tetragonal NbFe6Ir in P4/mmm, tetragonal by DFT-PBEsol -> density 10.52 g/cm³, mean distance to the nearest neighbour 2.511 Å, lattice constant a 4.085 Å, lattice constant c 5.869 Å, mean distance from the Nb site to its 8 nearest neighbours 2.522 Å
monoclinic MnRuI6 in C2/m, monoclinic by r2SCAN+rVV10 -> density 5.584 g/cm³, mean distance to the nearest neighbour 2.701 Å, lattice constant a 6.978 Å, lattice constant b 12.04 Å, lattice constant c 6.956 Å, β of the conventional cell 111.0 °
cubic BaCaTaNbO6 in F-43m, cubic, +2% uniaxial strain along [001] by DFT (r2SCAN) -> density 6.763 g/cm³, mean distance to the nearest neighbour 2.183 Å, shortest distance from Ca to its first shell of neighbours 2.852 Å, longest distance from Ca to its first shell of neighbours 2.887 Å, mean transverse strain -0.422 %
tetragonal Sr2CdAg4Ga3 in P-4m2, tetragonal by DFT (r2SCAN) -> density 6.831 g/cm³, mean distance to the nearest neighbour 2.804 Å, lattice constant a 4.486 Å, lattice constant c 11.22 Å, mean distance from the Cd site to its 4 nearest neighbours 2.768 Å
monoclinic La3B2C2As2 in C2/m, monoclinic by DFT (r2SCAN) -> density 5.391 g/cm³, mean distance to the nearest neighbour 1.934 Å, lattice constant a 13.93 Å, lattice constant b 4.037 Å, lattice constant c 7.498 Å, β of the conventional cell 116.6 °
Cr3Pd in Pm-3n by DFT (r2SCAN) -> density 8.841 g/cm³, mean distance to the nearest neighbour 2.378 Å, lattice constant a 4.619 Å, mean distance from the Cr site to its 14 nearest neighbours 2.684 Å
cubic zinc selenogallate (ZnGa2Se4) in Fd-3m, cubic, -1.5% uniaxial strain along [110] by hybrid DFT (HSE06) -> density 5.665 g/cm³, mean distance to the nearest neighbour 2.502 Å, shortest distance from Ga to its first shell of neighbours 2.568 Å, longest distance from Ga to its first shell of neighbours 2.608 Å, mean transverse strain 0.483 % [experiment: unstrained ZnGa2Se4 (defect chalcopyrite (uncertain)): density 5.21 g/cm³]
MnPtCo3Ni3 in Amm2 by DFT-PBEsol -> density 11.10 g/cm³, mean distance to the nearest neighbour 2.476 Å, lattice constant a 3.585 Å, lattice constant b 7.001 Å, lattice constant c 7.185 Å, mean distance from the Pt site to its 12 nearest neighbours 2.527 Å
hexagonal CeZnCd in P63/mmc, hexagonal by DFT-PBEsol -> density 8.283 g/cm³, mean distance to the nearest neighbour 2.910 Å, lattice constant a 4.848 Å, lattice constant c 6.263 Å, mean distance from the Cd site to its 3 nearest neighbours 2.799 Å
K4LiCuAsBi in Cm by hybrid DFT (HSE06) -> density 3.255 g/cm³, mean distance to the nearest neighbour 2.946 Å, lattice constant a 8.154 Å, lattice constant b 10.41 Å, lattice constant c 6.142 Å, β of the conventional cell 91.97 °
9R-zinc monosulfide in R3m, rhombohedral by hybrid DFT (HSE06) -> density 4.051 g/cm³, mean distance to the nearest neighbour 2.349 Å, lattice constant a 3.835 Å, lattice constant c 28.23 Å, mean distance from the S site to its 4 nearest neighbours 2.350 Å [experiment: density 4.13 g/cm³ (matraite (3R), calculated from cell for pure ZnS, X-ray), a = 3.82, c = 28.08 Å (9R)]
CsInSe2 in C2/c by DFT (r2SCAN) -> density 4.372 g/cm³, mean distance to the nearest neighbour 2.901 Å, lattice constant a 8.294 Å, lattice constant b 12.43 Å, lattice constant c 6.663 Å, β of the conventional cell 116.2 °
tetragonal NbRh2Fe in P4/mmm, tetragonal by DFT-PBEsol -> density 10.34 g/cm³, mean distance to the nearest neighbour 2.646 Å, lattice constant a 3.217 Å, lattice constant c 5.504 Å, mean distance from the Rh site to its 14 nearest neighbours 2.832 Å
cubic Fe3CoN4 in P-43m, cubic, +0.5% biaxial strain in the (001) plane by DFT (r2SCAN) -> density 6.270 g/cm³, mean distance to the nearest neighbour 1.820 Å, shortest distance from Fe to its first shell of neighbours 1.815 Å, longest distance from Fe to its first shell of neighbours 1.816 Å, strain normal to the (001) plane -0.645 %
tetragonal BaPbMo2O8 in I-4, tetragonal by hybrid DFT (HSE06) -> density 5.755 g/cm³, mean distance to the nearest neighbour 1.919 Å, lattice constant a 5.550 Å, lattice constant c 12.45 Å, mean distance from the Ba site to its 8 nearest neighbours 2.741 Å
Au2AgIn in I4/mmm by DFT (r2SCAN) -> density 13.93 g/cm³, mean distance from the Ag site to its 12 nearest neighbours 2.964 Å
tetragonal MnPd2Co in I4/mmm, tetragonal by DFT-PBEsol -> density 10.16 g/cm³, mean distance to the nearest neighbour 2.650 Å, lattice constant a 3.801 Å, lattice constant c 7.390 Å, mean distance from the Pd site to its 12 nearest neighbours 2.663 Å
tetragonal Mg3RuAu2 in P4/mmm, tetragonal by DFT (r2SCAN) -> density 9.549 g/cm³, mean distance to the nearest neighbour 2.761 Å, lattice constant a 3.308 Å, lattice constant c 9.024 Å, mean distance from the Ru site to its 8 nearest neighbours 2.718 Å
rhombohedral Ga7N3As4 in R3m, rhombohedral by DFT (r2SCAN) -> density 5.603 g/cm³, mean distance to the nearest neighbour 2.155 Å, lattice constant a 3.669 Å, lattice constant c 63.27 Å, mean distance from the N site to its 4 nearest neighbours 2.120 Å
cubic Ca3GeO5 in P-43m, cubic by hybrid DFT (HSE06) -> density 3.486 g/cm³, mean distance to the nearest neighbour 2.042 Å, lattice constant a 5.065 Å, mean distance from the Ca site to its 6 nearest neighbours 2.433 Å [experiment: Ca3GeO5 (triclinic, P-1): density 3.55 g/cm³]
triclinic Fe10MnCo in P-1, triclinic by DFT (r2SCAN) (remark: doubtful: the run may have ended in a false, metastable or unconverged electronic or spin state) -> density 8.047 g/cm³, mean distance to the nearest neighbour 2.450 Å, lattice constant a 4.728 Å, lattice constant b 5.694 Å, lattice constant c 6.205 Å, mean distance from the Mn site to its 8 nearest neighbours 2.454 Å
monoclinic ScHfFeGe2 in C2/m, monoclinic by DFT (r2SCAN) -> density 8.534 g/cm³, mean distance to the nearest neighbour 2.479 Å, lattice constant a 9.940 Å, lattice constant b 3.958 Å, lattice constant c 9.582 Å, β of the conventional cell 118.8 °
trigonal Ga3B3As4Bi2 in P3m1, trigonal by DFT (r2SCAN) -> density 6.325 g/cm³, mean distance to the nearest neighbour 2.280 Å, lattice constant a 3.664 Å, lattice constant c 21.66 Å, mean distance from the Bi site to its 4 nearest neighbours 2.846 Å
hexagonal Mg3Y3PtCoAl in P-6, hexagonal by DFT-PBEsol -> density 5.426 g/cm³, mean distance to the nearest neighbour 2.784 Å, lattice constant a 7.564 Å, lattice constant c 3.833 Å, mean distance from the Co site to its 6 nearest neighbours 2.640 Å
rhombohedral platinum monocarbide (PtC) in R-3m, rhombohedral by r2SCAN+rVV10 -> density 14.28 g/cm³, mean distance to the nearest neighbour 2.058 Å, lattice constant a 3.420 Å, lattice constant c 14.27 Å, mean distance from the C site to its 7 nearest neighbours 2.270 Å
rhombohedral Zr2V3Mo2 in R-3m, rhombohedral by DFT (r2SCAN) -> density 7.688 g/cm³, mean distance to the nearest neighbour 2.619 Å, lattice constant a 4.562 Å, lattice constant c 18.95 Å, mean distance from the Zr site to its 14 nearest neighbours 2.963 Å
rhombohedral KScIn2Br6 in R3, rhombohedral, at 6 GPa by DFT-PBEsol -> density 4.983 g/cm³, mean distance to the nearest neighbour 2.696 Å, shortest distance from Sc to its first shell of neighbours 2.552 Å, longest distance from Sc to its first shell of neighbours 2.572 Å, change in volume -23.49 %
monoclinic LiSeAsTe in Cm, monoclinic by DFT (r2SCAN) -> density 4.883 g/cm³, mean distance to the nearest neighbour 2.531 Å, lattice constant a 5.762 Å, lattice constant b 5.627 Å, lattice constant c 6.072 Å, β of the conventional cell 94.89 °
cubic perovskite lead metastannate in Pm-3m, cubic by DFT (r2SCAN) -> density 9.136 g/cm³, mean distance to the nearest neighbour 2.209 Å, lattice constant a 4.081 Å, mean distance from the Sn site to its 6 nearest neighbours 2.040 Å [experiment: PbSnO3 (phase not stated): density 8.1 g/cm³]
tetragonal indium sesquitelluride (In2Te3) in I41md, tetragonal by DFT-PBEsol -> density 5.067 g/cm³, mean distance to the nearest neighbour 2.755 Å, lattice constant a 8.016 Å, lattice constant c 12.49 Å, mean distance from the In site to its 4 nearest neighbours 2.801 Å [experiment: In2Te3 (α, ordered-vacancy zincblende type, F-43m): density 5.79 g/cm³ (probably mixture of two ordered phases)]
YGaO3 in R3c by DFT (r2SCAN) -> density 6.095 g/cm³, mean distance to the nearest neighbour 2.007 Å, lattice constant a 5.411 Å, lattice constant c 13.32 Å, mean distance from the Y site to its 6 nearest neighbours 2.326 Å
orthorhombic ordered Mo2Si0.5Ge0.5 in Pmc21, orthorhombic by DFT-PBEsol -> density 9.135 g/cm³, mean distance to the nearest neighbour 2.604 Å, lattice constant a 4.199 Å, lattice constant b 7.948 Å, lattice constant c 5.279 Å, mean distance from the Mo site to its 13 nearest neighbours 2.811 Å